{"formula": "HfZrSi2O8", "sg": "I-4m2, tetragonal", "xc": "HSE06", "theoretical band gap [eV]": 6.54}
{"formula": "La3WO7", "sg": "P2_1/m, monoclinic", "xc": "HSE06", "theoretical band gap [eV]": 1.32}
{"formula": "C4H12AgNSe5", "sg": "Cc, monoclinic", "xc": "HSE06", "theoretical band gap [eV]": 1.95}
{"formula": "Mg3IrCu2In3", "sg": "P-62m, hexagonal", "xc": "r²SCAN", "theoretical band gap [eV]": 0.00}
{"formula": "RbLa2CuS4", "sg": "Cmcm, orthorhombic", "xc": "HSE06", "theoretical band gap [eV]": 2.03}
{"formula": "Rb5PdPoO2", "sg": "P4/mmm", "xc": "HSE06", "theoretical band gap [eV]": 1.74}
{"formula": "ZnPt(NH3)4(C2O4)2·4H2O", "sg": "Immm, orthorhombic", "xc": "HSE06", "theoretical band gap [eV]": 4.71}
{"formula": "Rb3PrNd2Te6", "sg": "C2/m, monoclinic", "xc": "HSE06", "remark": "4f levels left out", "theoretical band gap [eV]": 1.91}
{"formula": "C23H32O6", "sg": "P1, triclinic", "xc": "HSE06", "theoretical band gap [eV]": 4.77}
{"formula": "KHfON", "sg": "Pca2_1, orthorhombic", "xc": "HSE06", "theoretical band gap [eV]": 4.30}
{"formula": "Ac2MnNpO8", "sg": "P-1, triclinic", "xc": "HSE06", "theoretical band gap [eV]": 2.41}
{"formula": "MgCrF5", "sg": "P2_1/c, monoclinic", "xc": "HSE06", "theoretical band gap [eV]": 4.90}